Crystal; System; Method; Remark; Principal ²⁷Al hyperfine value (smallest in size) [MHz]; Principal ²⁷Al hyperfine value (middle in size) [MHz]; Principal ²⁷Al hyperfine value (largest in size) [MHz]
alpha-Al2O3; C_O, charge +3, spin 1/2, about C1 symmetry, nucleus: Al with 5 O at 1.76 to 2.07 Å and 1 C at 2.16 Å, 2.16 Å from the atom with the most spin; hybrid DFT (HSE06); the isotropic part lacks core polarization; 27.2; 27.8; 43.5
aluminum nitride (AlN); V_Al-H_i, charge 0, spin 1, about Cs symmetry, nucleus: Al with 4 N at 1.83 to 1.92 Å, 3.15 Å from the atom with the most spin, mean of 2 alike; hybrid DFT (HSE06); the isotropic part lacks core polarization; -3.94; -4.21; -4.80